DFT results

r2SCAN ΔSCF on r2SCAN+rVV10 geometries predicts that a surface Ru atom (bonded to H, O and 9 Ru; 1.1 Å below the adsorbate-free surface's top heavy atom) beside the adsorbed product of the step Pt(MeCp)Me3 → C9H15Pt* + H* (Pt(MeCp)Me3 dissociates at a C-H bond of the ring's methyl) on Ru(0001) surface with a 1/4 ML p(2×2) oxygen adlayer in hcp hollow sites (adsorption density 0.99 nm⁻²) (remark: its lab check passed, but had no case like this; the product may have lower forms) has a Ru 3d5/2 core-level binding energy (CLBE, Fermi-level reference, aligned to one measured peak) of 279.99 eV, a ruthenium 3d5/2 core-electron binding energy shift (ΔCEBE) from the same level in the substrate of 0.00 eV, an initial-state contribution to the Ru 3d5/2 core-level shift relative to the substrate peak of 0.08 eV and a Ru 3d5/2 final-state shift vs. the substrate line of -0.08 eV.